formula, symmetry, system, theory, remark, result, experimental value
CdI2 (cadmium iodide), "C2/m, no. 12", -, HSE06+D3, -, lattice constant a 4.276 Å; lattice constant c 42.34 Å; density 5.443 g/cm³; mean distance to the nearest neighbour 3.001 Å; mean distance from I to its 3 nearest neighbours 3.001 Å, "CdI2 (α (C6), P-3m1): density = 5.67 g/cm³"
Mg2B, "C2/m, no. 12", -, r2SCAN meta-GGA, -, density of states within about 0.2 eV of the Fermi level 0.290 states/eV per atom, -
Ti3CN2, "P4/nmm, no. 129", "neutral vacancy on the Ti sublattice (V_{Ti}) (next to 6 N), 48-atom cell, from the pure elements", optB88-vdW, doubtful: it includes the strain energy of another functional's geometry, formation energy 3.69 eV, -
Pt2AuZn6(010) slab, "C2/m, no. 12", 3.8 Å film, DFT (PBEsol), -, density of states within about 0.2 eV of the Fermi level 0.321 states/eV per atom, -
V6Cr3MoAl2, I4mm, -, HSE06 hybrid DFT, -, density of states within about 0.4 eV of the Fermi level 0.491 states/eV per atom; energy of mixing from V3Cr2Al and V3Mo2Al in the P4/mmm structure 19.99 meV/atom, -
Ti6Pt7Al16, "Fm-3m, no. 225", "Hf incorporated on the Ti sublattice (Hf_{Ti}), 1 in 6", rMS-RPBEl, doubtful: it includes the strain energy of another functional's geometry, substitution energy -0.29 eV, -
Ru4Rh, P-3m1, "Pt substituting for Ru (site 1 of 4), 4.17% Pt", TASK, -, density of states within about 0.4 eV of the Fermi level 0.895 states/eV per atom, -
BaCu2O2, "I41/amd, no. 141", "H incorporated on the O sublattice (H_{O}), 12.5% H", r2SCAN meta-GGA, -, lattice constant a 5.725 Å; lattice constant c 10.09 Å; mean distance from the doped site to its 2 nearest neighbours 1.665 Å; change in volume per atom 0.339 %, -